Crystal, Theory, Remark, Work of separation [J m-2]
Fm-3m ScSb(100) on P21/c ZrO2(111), r2SCAN+rVV10, this method failed a lab check: work of separation, 0.96